Calculated properties

* 2×1-reconstructed Si(100) with both atoms of each dimer terminated by one H apiece, bis(cyclopentadienyl)nickel adsorbed, 1.18 nm² cell: r²SCAN+rVV10 shortest distance from the molecule's Ni to the surface's H 3.28 Å